DFT results

Compound & Case & Functional & Remark & Wave number (harmonic) [cm^-1] \\
\hline
α-cristobalite SiO₂(101) with a single-silanol density of 4.9 nm⁻² & band of the Si-O stretch of O bonded to Hf and Si (mixed with the Hf-O stretch of O bonded to Hf and Si; one mode per cell) at the reacting site before the step O-HfCl3* + tBuOH → O-HfCl2(OtBu)* + HCl (earlier: HfCl4 binds at O-H and loses Cl as HCl), cell area 1.6 nm² & PBEsol & such values missed their lab check in r2SCAN+rVV10 & 1009 \\